Calculated properties

SrPdIn4 (010) (space group Cmcm) (top layer 2 In, then In) was studied in r2SCAN, where its E_vac − EF equals 4.10 eV.
Within HSE06, P on Si's site next to interstitial H in 4H-SiC (space group P63mc) is found to have a metastable (+2/+1) CTL above the VBM of 1.82 eV, a metastable (+2/+1) CTL below the CBM of 1.32 eV, a metastable (+1/0) CTL above the VBM of 0.87 eV and a metastable (+1/0) CTL below the CBM of 2.27 eV.
Within HSE06, VS (100) (space group Cmcm) (top layer S, then V, from the bulk band edges) is found to have an electron affinity χ of 3.01 eV.
A Va_Y^{0} center in pyrochlore Y2V2O7 (Y-rich chemical potentials) was studied in r2SCAN+U, where its defect formation energy equals 8.26 eV.
Co and Zr on each other's sites in Zr2Co (space group I4/mcm) (charge: 0) was studied in r2SCAN, where its antisite pair formation energy (nearby sites) equals 2.21 eV.
Within r2SCAN, MgPd2PtO6 (110) (space group Cmmm) (top layer half a layer of O, then O and MgPd and, on the other side, top layer half a layer of O, then O and PdPt) is found to have an average surface energy of the two slab faces of 1.99 J/m² and an isotropic part of the mean tensile surface stress of 1.6 N/m.
Within r2SCAN, Mg5Se4S (105) (space group Immm) (top layer Mg5Se4S, then Mg5Se4S) is found to have an out-of-plane displacement of outer magnesium atoms (positive away from the slab centre) of -0.14 Å, an out-of-plane displacement of outer selenium atoms (positive away from the slab centre) of 0.12 Å and an out-of-plane displacement of outer sulfur atoms (positive away from the slab centre) of -0.05 Å.
Ba3NiTa2O9 (01-12) (space group P-3m1) (top layer half a layer of O, then Ba) was studied in r2SCAN+U, where its position of filled surface states above the valence band edge equals 0.11 eV, its E_CBM − ESS (lowest unoccupied surface state) equals 0.45 eV and its half the trace of the surface stress tensor (tensile positive) equals 0.9 N/m.
Within HSE06, an O_Cl center in Suzuki phase Na6CdCl8 (atomic position 24e: 0.24, 0, 0) is found to have a (+2/+1) CTL above the VBM of 0.03 eV, a (+2/+1) CTL below the CBM of 5.57 eV, a (+1/0) CTL above the VBM of 1.89 eV, a (+1/0) CTL below the CBM of 3.71 eV, a (0/-1) CTL above the VBM of 2.71 eV and a (0/-1) CTL below the CBM of 2.88 eV.
Na6(PO4)2·H2O (101) (space group C2/c) (top layer NaO, then Na, from the bulk band edges) was studied in HSE06, where its electron affinity χ equals 0.24 eV.
A Eu_Ba center in Ba2ZnO3 (space group C2/c) (8f site at (0.24, 0.1, 0.93)) was studied in HSE06, where its (+1/0) CTL above the VBM equals 2.45 eV and its (+1/0) CTL below the CBM equals 1.96 eV.
An Al_Si-H_i pair in α-quartz SiO2 was studied in r2SCAN, where its metastable (0/-1) CTL above the VBM equals 6.23 eV.
Within HSE06, a Cl_O-F_O pair in m-ZrO2 is found to have a metastable (-1/-2) CTL above the VBM of 5.14 eV and a metastable (-1/-2) CTL below the CBM of 0.07 eV.
A Va_O center in SI2O6 (space group C2/c) (8f site at (0.22, 0.49, 0.14)) was studied in HSE06, where its (0/-1) CTL above the VBM equals 2.03 eV, its (0/-1) CTL below the CBM equals 1.06 eV, its (-1/-2) CTL above the VBM equals 2.57 eV and its (-1/-2) CTL below the CBM equals 0.51 eV.
Within r2SCAN, the (021) surface of post-perovskite MgGeO3 (space group Cmcm) (ending in half a plane of Ge over O) is found to have an E_surf of 1.34 J/m².
Within HSE06, a Sr_La-Va_O pair in rhombohedral LaAlO3 is found to have a total magnetic moment in charge state +1 of 0 Bohr magnetons, a total magnetic moment in charge state 0 of 1 Bohr magnetons and a total magnetic moment in charge state -1 of 0 Bohr magnetons.
Within r2SCAN+rVV10, Ge2AsTe4 (001) (space group C2/m) (top layer Te, then As) is found to have an E_vac − EF of 5.08 eV.
A C_P center in InAl3P4 (space group P-43m) was studied in r2SCAN with HSE06 band edges, where its (0/-1) CTL above the VBM equals 0.14 eV and its (0/-1) CTL below the CBM equals 2.27 eV.
A N_Si center in Si2(CN2)N2 (space group Aea2) was studied in r2SCAN with HSE06 band edges, where its (-2/-3) CTL above the VBM equals 4.33 eV and its (-2/-3) CTL below the CBM equals 1.44 eV.
Within r2SCAN+rVV10 with HSE06 band edges, a Zn_Te center in ZnTe (space group F-43m) (defect formation energy minimized over growth conditions) is found to have a ΔEf(q = +2) with the Fermi energy at the VBM of 1.25 eV, a ΔEf(q = +1) with the Fermi energy at the VBM of 1.88 eV, a ΔEf(q = 0) with the Fermi energy at the VBM of 2.96 eV, a ΔEf(q = -1) with the Fermi energy at the VBM of 4.05 eV, a ΔEf(q = -2) with the Fermi energy at the VBM of 5.93 eV and a ΔEf(q = -3) with the Fermi energy at the VBM of 8.70 eV.
Ba4GaO (001) (space group P21/m) (top layer BaO, then Ba) was studied in r2SCAN, where its half the trace of the surface stress tensor (tensile positive) equals 0.6 N/m.
Within r2SCAN, a Va_Ir^{0} center in orthorhombic IrSi (Ir-rich chemical potentials) is found to have a defect formation energy of 1.77 eV.
CaIr2B2 (001) (space group Fddd) (top layer Ir, then CaB2) was studied in r2SCAN, where its out-of-plane displacement of outer iridium atoms (positive away from the slab centre) equals -0.20 Å.
A Va_P center in Zn2GeSiP4 (space group I-4) (defect formation energy minimized over growth conditions) was studied in r2SCAN with HSE06 band edges, where its formation energy with the Fermi level at midgap equals 2.27 eV.
Within HSE06, migration of the molybdenum interstitial in bixbyite Sc2O3 (q = +2, unpaired electrons: 2) is found to have a migration energy (Em) for three-dimensional transport of 2.59 eV.
Within HSE06, Ba7Fe(BO3)6 (100) (space group P-1) (top layer Ba, then 2 O, from the bulk band edges) is found to have an electron affinity χ of 3.57 eV.
Within r2SCAN, Mn3Co (101) (space group I4/mmm) (top layer half a layer of Mn, then Mn, Mn and Co) is found to have an out-of-plane displacement of outer manganese atoms (positive away from the slab centre) of -0.11 Å.
Within r2SCAN+rVV10, C6H2Cl3OTl (20-1) (space group C2/c) (top layer HCl (out of TlHOCl), then C, C, Cl (out of HCl), C, C, H (out of HCl), C, C, TlO (out of TlHOCl) and Cl) is found to have a half the trace of the surface stress tensor (tensile positive) of 0.0 N/m.
Within r2SCAN, the (001) surface of BaCoN3 (space group C2/m) (ending in N over N) is found to have an out-of-plane displacement of outer nitrogen atoms (positive away from the slab centre) of -0.10 Å.
monoclinic InVO4 (110) (space group C2/m) (top layer O, then O and In, from the bulk band edges) was studied in HSE06, where its electron affinity χ equals 3.30 eV.
Ge on Mg's site in Mg2GeS4 (space group Pnma) (site 4a at 0 0 0) was studied in r2SCAN with HSE06 band edges (remark: further charges may be stable), where its full width at half maximum of the emission band at room temperature for electron capture at charge +1 equals 0.41 eV.
The (101) surface of Pr5GeSi2 (space group I4/mcm) (ending in Pr over Pr and Si and, on the other side, ending in Pr over Si) was studied in r2SCAN, where its average surface energy of the two slab faces equals 1.01 J/m² and its isotropic part of the mean tensile surface stress equals 0.7 N/m.